Computed values

| Crystal | Symmetry | Method | Shear modulus (VRH average) [GPa] | E_VRH [GPa] | Single-crystal elastic constant C11 [GPa] | Single-crystal elastic constant C12 [GPa] | Single-crystal elastic constant C13 [GPa] | Single-crystal elastic constant C33 [GPa] |
|---|---|---|---|---|---|---|---|---|
| AlZrC2 | R-3m | PET-OMat-S (machine-learned potential) | 66.14 | 176.6 | 335.1 | 105.4 | 115.7 | 267.1 |